DFT results

crystal  symmetry  case  functional  ΔE_f of the defect at midgap under optimal growth conditions for its formation [eV]
SnCa7N6  Ibam  nickel on the tin site  the study of a defect (r2SCAN, against HSE06's band edges)  1.48
weberite-type TaLa3O7  Cmcm  yttrium on the tantalum site  the study of a defect (r2SCAN, against HSE06's band edges)  -0.75